Computed values

PbHgSe [Cmme]
functional: r2SCAN+rVV10
ratio of the second-greatest to the greatest of the three principal plasma energies: 0.93
share of sunlight that a flat surface absorbs: 54 %
transmittance of daylight through a film 10 nm thick: 20 %
plasmonic quality −ε1/ε2 at 633 nm: 0.00
reflectance at 633 nm: 46 %
contrast of the reflectance between polarisations at 633 nm: 11 points

scheelite-type SrMoO4 [I41/a], element: O, hole: whole
functional: r2SCAN, with a whole hole
first inflection of the O K edge with a whole hole: 530.9 eV
first peak of the O K edge with a whole hole: 531.3 eV
cross-section at the first peak of the O K edge with a whole hole: 1.237 Mb
tallest peak of the O K edge with a whole hole: 531.3 eV